Computed values

Task: estimate the MACE-MPA-0 (machine-learned potential) result for tetragonal MnAgAl2 (P4/mmm).
Answer: VRH shear modulus G 44.65 GPa, Young's modulus (Voigt–Reuss–Hill average) 118.1 GPa, C11 213.4 GPa, C12 59.87 GPa, C13 91.93 GPa and C33 115.4 GPa

Q: What does LAK give for tetragonal KSrHfBiO6 (P4_2/mmc)?
A: The calculated energy gap is 1.1 eV.

Q: What does PBE give for a nanosheet of GeBi2Te4 (remark: without LO-TO splitting)?
A: The highest phonon wavenumber at q = 0 (without LO–TO splitting) is 148 cm^-1.

Task: estimate the LDA result for WMoTe4 (P-6m2) (remark: doubtful).
Answer: orientationally averaged effective hole mass (harmonic average) 1.297 m0

Q: What does PET-OMAD-S (machine-learned potential) give for monoclinic Mg2CdZnS4 (Pm) (+1.5% (010) biaxial strain)?
A: The ΔE vs. the undeformed cell is 3.180 meV per atom and the mean in-plane normal stress in the tension-positive convention is 1.503 GPa.

Q: What does PET-OMAD-S (machine-learned potential) give for trigonal Hf2NbN3 (P-3m1) ([0001] axis strained uniaxially by +3%)?
A: The ΔE vs. the undeformed cell is 8.624 meV per atom and the stress along the uniaxial loading direction (positive for tension) is 7.884 GPa.

Q: What does PBEsol give for Mg2PCl (P-6m2)?
A: The VRH shear modulus G is 18.47 GPa and the Young's modulus (Voigt–Reuss–Hill average) is 49.41 GPa.

Task: estimate the PBE result for orthorhombic Ta3Hf5Si8 (Pmm2).
Answer: ΔH_f -0.4 eV per atom

Q: What does PBEsol give for monoclinic CoNiCu (C2) (-1.5% (010) biaxial strain)?
A: The electronic DOS in a window of about ±0.2 eV centered on the Fermi energy is 1.176 states/eV per atom, the electron spin polarization in an energy window around E_F is -72.58 %, the maximum local spin moment is 1.610 μ_B and the mean in-plane normal stress in the tension-positive convention is -6.013 GPa.

Q: What does PBE+D4 give for a nanosheet of Bi2InSbSe6?
A: The effective mass of electrons is 0.17 m0.

Task: estimate the PBE result for cubic barium titanium oxide (+2.4% (110) biaxial strain, out-of-plane dimension fixed).
Answer: average nearest-neighbor distance ⟨d_NN⟩ 2.199 Å, minimum distance from Ba to its nearest neighbors 2.840 Å and longest Ba–neighbour distance in the first coordination sphere 2.908 Å

Task: estimate the LDA result for monoclinic AlBN2 (C2/m).
Answer: ΔH_f -1.1 eV per atom